DFT results

ZnInGaO4 (space group R3m), Fe on In's site, ordered model, neutral, 5 unpaired electrons, 1e20 defects/cm³
functional: PBEsol (partly with r2SCAN force constants) + T-matrix and Boltzmann transport
remark: the same calculation in r2SCAN missed its lab check; leaves out scattering by the defect's spin or reorientation; the real, disordered material conducts heat much less well
lattice thermal conductivity perpendicular to the c axis at 300 K: 24.1 W/mK
c-axis lattice thermal conductivity κL at 300 K: 17.9 W/mK

gaseous Zr(NEt2)4⁺, doublet, cation of: tetrakis(diethylamido)zirconium
functional: ωB97X-D3(BJ)
Hirshfeld partial charge on zirconium: 0.64 e
least positive Hirshfeld charge on one diethylamido ligand: -0.02 e
most positive Hirshfeld charge on one diethylamido ligand: 0.39 e
Hirshfeld Nα − Nβ for the Zr atom: 0.00
lowest Hirshfeld spin population on one diethylamido ligand: 0.03
highest Hirshfeld spin population on one diethylamido ligand: 0.94

intermediate state in Al-N bond cleavage by H2PO4⁻(aq) in AlN represented by the cluster Al(OH)2(H2O)-NHAl(OH)2(H2O), 3 further explicit waters, etchant at 1 mol/L, a path on which the metal first binds the new group; at this point: with the bond whole and a new group other than water on the metal
functional: ωB97M-V/SMD//B3LYP-D4
Wiberg bond index (WBI) for the Al-N bond to the departing group: 0.44
partial charge on the central Al from IAO population analysis: 1.47 e
charge of the departing N atom in the intrinsic atomic orbital basis: -1.05 e

w-Ga0.75Sc0.25N:Lu with Lu at 2.08% of cation sites, stress-free, single Ga35Sc12LuN48 special quasirandom structure, lowest-barrier path found without constraints for polarization reversal in 48 formula units
functional: HSE06 on r2SCAN+rVV10 geometries
remark: not checked against measurements
switching barrier Eb: 84.5 meV per formula unit

gas-phase dissociation EtC≡CEt → CH3CH2CCCH2 + CH3, parent molecule: 3-hexyne
functional: ωB97M-V//ωB97X-D3(BJ)
remark: not checked against measurements
dissociation energy at 0 K: 3.27 eV

gas-phase reaction Si(OEt)4 + H2S → Si(OEt)3(SH) + EtOH
functional: transition-state theory on CCSD(T)//PBE0-D3(BJ)
remark: not checked against measurements; the barrier from the reactants' complex may be much higher
log10 k_eff (s⁻¹) per molecule at 100 Pa co-reactant pressure and 200 °C: -12.9
log10 k_eff (s⁻¹) per molecule at 100 Pa co-reactant pressure and 300 °C: -10.3
log10 k_eff (s⁻¹) per molecule at 100 Pa co-reactant pressure and 400 °C: -8.5

gas-phase unimolecular decomposition of the NHF cation to NF + H⁺
functional: ωB97M-V//ωB97X-D3(BJ)
remark: not checked against measurements; a ground state's spin is unsure
ΔE_diss(0 K): 4.99 eV

elementary step *OH → *H + *O on the Al-terminated (110) surface of Al3Ti
functional: harmonic transition-state theory on RPBE//rev-vdW-DF2
lg(k_fwd/s⁻¹) at 200 °C: 6.5
lg(k_fwd/s⁻¹) at 300 °C: 7.6
lg(k_fwd/s⁻¹) at 400 °C: 8.4
log10(k_rev/s⁻¹) at 300 °C, per site at unit coverages: 3.3

bare TiN(100) surface, reaction Ru(tmm)(CO)3 → Ru(tmm)(CO)2* + CO* (Ru(tmm)(CO)3 = tricarbonyl(trimethylenemethane)ruthenium) at a full inhibitor layer of methanethiol (bound by MeSH → CH3S* + ½ H2; 6.2 per nm²), less one molecule per cell,, at a gas pressure of 10 Pa, in a 1.78 nm² simulation cell
functional: transition-state theory on rev-vdW-DF2//r2SCAN+rVV10
remark: not checked against measurements; an unconfirmed saddle; other bonds change too; with estimated vibrations
log10 of the net rate per site in s⁻¹ at 150 °C, ignoring competing reactions: -29.5
log10 of the net rate per site in s⁻¹ at 250 °C, ignoring competing reactions: -24.3
log10 of the net rate per site in s⁻¹ at 350 °C, ignoring competing reactions: -21.1

w-GaN:Yb with Yb at 33.3% of cation sites, unstressed, disorder represented by a single Ga32Yb16N48 quasirandom cell
functional: PBEsol
remark: not checked against measurements
electromechanical coupling factor kt²: 11.4 %

monoclinic (P21/c) HfO2 with Si on 6.25% of the cation sites, clamped to the polar phase's (111) plane at -3% biaxial strain, in its own lowest orientation, one quasi-random Hf30Si2O64 cell
functional: r2SCAN+rVV10
remark: the monoclinic phase is strongly distorted
mean Born dynamical charge of Si: 4.11 e
mean Born dynamical charge of Hf: 5.13 e
mean Born dynamical charge of O: -2.53 e

FSG (SiOF) with 7 at.% F (modeled as Si36F8O68), one Xe atom, in the ring of 11 Si and 11 O forming one cell's limiting constriction, whose centre lies 2.09 Å from the nearest atom of the undistorted network, shortest contact 2.99 Å for Xe···O
functional: transition-state theory on r2SCAN+rVV10
remark: not checked against measurements; the glass is a bond-switching model; uncertain by an order of magnitude or more; a real film may be far more permeable
decimal logarithm of the permeability P (mol m⁻¹ s⁻¹ Pa⁻¹) of that simulation cell in the dilute-gas limit at 25 °C: -38.7
decimal logarithm of the permeability P (mol m⁻¹ s⁻¹ Pa⁻¹) of that simulation cell in the dilute-gas limit at 200 °C: -29.7
decimal logarithm of the permeability P (mol m⁻¹ s⁻¹ Pa⁻¹) of that simulation cell in the dilute-gas limit at 400 °C: -25.2
decimal logarithm of the permeability P (mol m⁻¹ s⁻¹ Pa⁻¹) of that simulation cell in the dilute-gas limit at 900 °C: -20.5

AlN(10-10), with one NH2 on each top Al and one H on each top N, band of the C-H stretch of CH3 bonded to N (the highest in wavenumber of 3 such; 3 modes per cell) at the reacting site after the step N-H* + Hf(NMe2)4 → N-Hf(NMe2)3* + HNMe2, 0.9 nm² cell
functional: rev-vdW-DF2
remark: not checked against measurements; the product may have lower forms
infrared band strength per cell for out-of-plane polarisation: 2.8 km/mol

amorphous indium zinc oxide with an atomic In:Zn ratio of 1:3, O atom (bonded to 2 In and 2 Zn at 1.90 to 2.22 Å), defect-free quenched configuration #1
functional: r2SCAN
remark: such values missed their lab check; a learned potential made the glass
electric quadrupole coupling constant C_Q of the O-17 nucleus: 1.25 MHz
asymmetry parameter of the nuclear quadrupole interaction: 0.81

amorphous In-Ga-Zn oxide (In:Ga:Zn = 3:1:2), Ga atom (bonded to 4 O; 3.52 Å from the defect) at an O vacancy holding two H (charge +2; as one H on metal and a hydroxyl; the missing O was bonded to 4 In; nearest metals In at 2.0 Å, In at 2.2 Å, In at 2.3 Å, In at 2.5 Å and Ga at 3.5 Å)
functional: r2SCAN
remark: such values missed their lab check; a learned potential made the glass; includes a lasting rearrangement of the glass
quadrupole interaction constant C_Q of the ⁷¹Ga nucleus: 25.4 MHz
asymmetry parameter of the nuclear quadrupole interaction: 0.16

Ga in place of Zr at the 180° domain wall on (010) in polar orthorhombic (Pca21) ZrO2, with the tetragonal pattern reversed and the polar layers in register, which is locally Pbca, charge -1, defect at (0, 0, 0) of the non-polar parent's cell, one defect per 54 Å² of wall
functional: LDA on r2SCAN+rVV10 geometries
remark: not checked against measurements; uncorrected for its images' field, which can attract the wall
defect–domain-wall binding energy (positive = attractive): 0.001 eV
abs(ΔE) between the two domains: 0.000 eV

T-phase (P42/nmc) ZrO2 (100) film with 8 layers of metal ions and vacuum on both sides, hkl for a 3.6 × 3.6 × 5.2 Å cell, adsorbate-free, in-plane cell optimized, areas quoted as cleaved
functional: HSE06 on r2SCAN+rVV10 geometries
remark: not checked against measurements
bulk energy difference ΔE, parent phase minus monoclinic (P21/c) phase: 95.3 meV per cation

bare copper(111), reaction IiPr → C9H15N2* + H* (by C-H scission; IiPr = 1,3-diisopropylimidazol-2-ylidene), supercell area of 1.48 nm²
functional: r2SCAN+rVV10
remark: not checked against measurements
reaction energy to the adsorbed products relative to the separated reactants (annealed surface): -1.72 eV

gaseous Rh(C2H4)(CO), name: carbonyl(ethylene)rhodium
functional: PBE0-D3(BJ)//ωB97X-D3(BJ)
remark: not checked against measurements; a ground state's spin is unsure
adiabatic ionization energy (AIE): 7.30 eV

Ni1 Si2, close-packed ledge of type A, with a fourfold microfacet, on (111)-oriented surfaces, unreconstructed fluorite lattice, single-height step modelled by a stepped (113) surface, terraces 5.5 Å across capped by a whole Si-Ni-Si triple layer, third most favourable edge in PBEsol with chemical potentials halfway between their limits, 4-coordinate Ni as the most undercoordinated atom, 1 Si atom missing per repeat compared with the bulk and terraces
functional: PBEsol
remark: such dipoles came out smaller than the few measured ones
step-edge dipole p_step per unit cell along the step (positive if the work function drops): 0.072 D

Si, pair made of substitutional C and C in an interstitial position, charge -1, spin 1/2, about C2v symmetry, nucleus: Si with 4 Si at 2.34 to 2.36 Å, 5.49 Å from the atom with the most spin, mean of 4 alike
functional: r2SCAN on HSE06 geometries
Voronoi atomic spin population ρ: 0.009 electrons

4-layer stack of H-MoTe2 in AbA BcB CbC BaB stacking, stacking sequence read from the bottom up, capital letters denote anions
functional: optB86b-vdW
remark: not checked against measurements
lattice parameter fixed to that of the isolated monolayer: 3.518 Å
per-interface interlayer cohesive energy: 25.30 meV/Å^2
potential step (top vacuum minus bottom vacuum): -113.0 mV
out-of-plane 2D polarization (positive upward): -1.001 pC/m

gaseous Mo(C2H4)(CO)2, name: dicarbonyl(ethylene)molybdenum
functional: ωB97X-D3(BJ)
Hirshfeld partial charge on molybdenum: 0.51 e
net Hirshfeld charge on the ethylene ligand: -0.14 e
Hirshfeld charge q(CO) of each carbonyl ligand: -0.18 e

glassy SiO2, one He atom, lowest-energy interstitial site of one cell, centre 3.05 Å from the nearest pristine host atom, shortest contact with the host He···O 3.05 Å
functional: r2SCAN on r2SCAN+rVV10 geometries
remark: not checked against measurements; a learned potential made the glass
energy of solution from the gas phase (negative if energetically favourable): -0.01 eV